Calculated properties

Crystal, Theory, Remark, Result
film of CaMoO₄(001) on cubic HfO₂(110), r2SCAN+rVV10, -, ideal work of separation 1.03 J m-2; shortest nearest-neighbor distance across the interface 2.23 Å; interface dipole Δ 0.32 eV
Ce(001)/La-terminated La₂SiO₅(010) interface, r2SCAN+rVV10, this method failed its lab check, "ideal work of separation 1.40 J m-2; effective work of adhesion min(W_sep, 2γ_metal) 1.40 J m-2; contact angle (CA) 92 deg"
I-42d ZnSnSb2(110) on F-43m AgI(110), r2SCAN+rVV10, -, work of separation W_sep 0.68 J m-2; distance between the closest film and substrate atoms 2.66 Å; interface dipole Δ -0.36 eV
Fm-3m TiN(100) on P4/mmm FePt(001), r2SCAN+rVV10, -, ideal work of separation 2.58 J m-2; shortest nearest-neighbor distance across the interface 1.94 Å; Φ(TiN) − Φ(FePt) -1.70 eV
I41/amd ZrSiO4(110) on P4/nmm SrHCl(001), r2SCAN+rVV10, -, ideal work of separation 0.22 J m-2; shortest nearest-neighbor distance across the interface 2.75 Å; interface dipole Δ -0.03 eV
film of Ni₂Si(100) on CuInS₂(101), r2SCAN+rVV10, this method failed a lab check: work of separation, ideal work of separation 1.77 J m-2
film of MgO(100) on Te(101̄0), r2SCAN+rVV10, -, ideal work of separation 0.35 J m-2; shortest nearest-neighbor distance across the interface 3.00 Å; interface dipole Δ -0.17 eV
Pb(001)/MgTiO₃(0001) interface, r2SCAN+rVV10, this method failed a lab check: a work of adhesion's change between two substrates, "ideal work of separation 0.49 J m-2; effective work of adhesion min(W_sep, 2γ_metal) 0.49 J m-2; contact angle (CA) 87 deg"
film of Si₃Ge(112) [diamond structure (110)] on KLaO₂(101̄4), r2SCAN+rVV10, -, ideal work of separation 0.90 J m-2; shortest nearest-neighbor distance across the interface 1.66 Å; interface dipole Δ 3.04 eV
V(110)/anatase-type TiO₂(101) interface, r2SCAN+rVV10, this method failed a lab check: a work of adhesion's change between two substrates, "ideal work of separation 2.68 J m-2; effective work of adhesion min(W_sep, 2γ_metal) 2.68 J m-2; contact angle (CA) 95 deg"
film of Li₂CeP₂(0001) on BeS(111)B, r2SCAN+rVV10, -, ideal work of separation 1.03 J m-2; shortest nearest-neighbor distance across the interface 2.29 Å; interface dipole Δ -3.65 eV
film of tetragonal MoO₂(101) on Ti₂O₃(011̄2), r2SCAN+rVV10, -, ideal work of separation 3.46 J m-2; shortest nearest-neighbor distance across the interface 1.88 Å